First-principles data

| formula | space group | method | result |
|---|---|---|---|
| Pt8La2As | #38 | r²SCAN | absorptive part of the interband relative permittivity at 0.5 eV 73; absorptive part of the interband relative permittivity at 0.75 eV 49; absorptive part of the interband relative permittivity at 1 eV 43; absorptive part of the interband relative permittivity at 1.25 eV 38; absorptive part of the interband relative permittivity at 1.5 eV 33; absorptive part of the interband relative permittivity at 2 eV 22 |
| PtZn3Sm4Ba4O15 | #186 | r²SCAN | occupation n_5p per Ba atom 5.9; Ba 5p-band center vs. VBM (occupied states) -11.32 eV; occupation n_5d per Sm atom 1.3; Sm 5d-band center vs. VBM (occupied states) -2.95 eV; occupation n_3d per Zn atom 9.9; Zn 3d-band center vs. VBM (occupied states) -5.16 eV |
| InZnCo | #47 | r²SCAN | zz component of the Co electric-field-gradient tensor in its principal axis system 4.24 ×10²¹ V/m²; ηQ(Co) 0.84; absolute value of eQV_zz/h at the cobalt nucleus 43.1 MHz; highest pure quadrupole resonance frequency of cobalt 8.53 MHz; zz component of the Zn electric-field-gradient tensor in its principal axis system 9.51 ×10²¹ V/m²; ηQ(Zn) 0.56 |
| ZrPt3 | P63/mmc | r²SCAN | density of states at the Fermi energy including spin-orbit interaction 0.17 per eV per atom; cohesive energy including spin-orbit coupling 6.32 eV per atom |
| SrSe2 | C2/c | r2SCAN+rVV10 | energy separation between the two highest valence bands 0.25 eV |
| Al3FeZr | #62 | r²SCAN | ⟨q_Bader⟩(Zr) 1.26 e; ⟨q_Bader⟩(Fe) -3.75 e; ⟨q_Bader⟩(Al) 0.83 e |
| ZnBaRbF6 | #74 | r2SCAN shifted to the HSE06 gap | na(589 nm) 1.48; index of refraction for b-polarized light (589 nm) 2.05; RI at 589 nm (along c) 2.12 |
| Mn6Cu4Sr8O15S4 | #12 | r²SCAN | occupation n_3d per Cu atom 9.8; Cu 3d-band center vs. EF (occupied states) -2.38 eV; occupation n_3d per Mn atom 5.0; Mn 3d-band center vs. EF (occupied states) -3.84 eV; occupation n_2p per O atom 5.2; O 2p-band center vs. EF (occupied states) -4.23 eV |
| Pd6LaCa8 | #148 | r²SCAN | average Bader volume of Ca 16.5 Å3; average Bader volume of La 24.3 Å3; average Bader volume of Pd 39.9 Å3 |
| K2CrCl4 | I4/mmm | HSE06 | highest Cr on-site moment magnitude within atom-centered spheres 3.48 μB |
| La3SiTe2 | #71 | r2SCAN+rVV10 | density of states at the Fermi energy including spin-orbit interaction 0.37 per eV per atom |
| Al2Pt2MgSc | #164 | r²SCAN | reflectance trough wavelength 400 nm; reflectance at the dip minimum 42 % |
| RuCo2Sc3 | #123 | r²SCAN | computed energy band gap 0.00 eV |
| Ti5ZrC3 | #12 | r²SCAN | unscreened intraband plasma energy 3.10 eV; smallest principal Drude plasma energy ħω_p 2.77 eV; energy of the lowest plasmon mode 16.44 eV; solar absorptivity of the opaque material 51 %; visible light transmittance of a 10 nm film 30 %; spectral width of the hyperbolic regime 0.00 eV |
| MgPdIn3 | P21/c | r²SCAN | Pd 4d projected DOS at the Fermi level (states/eV per Pd atom) 0.19; In 5s projected DOS at the Fermi level (states/eV per In atom) 0.11; In 5p projected DOS at the Fermi level (states/eV per In atom) 0.41 |
| VFePt2 | P4/mmm | r²SCAN | plasma energy 4.73 eV; Fermi-surface rms average of vF 4.57 ×10⁵ m/s; interconnect figure of merit ρλ 10.5 ×10⁻¹⁶ Ω m²; lowest Drude plasma frequency 2.64 eV; highest plasma frequency ωp in any direction 5.49 eV; resistivity × MFP along the best axis 7.81 ×10⁻¹⁶ Ω m² |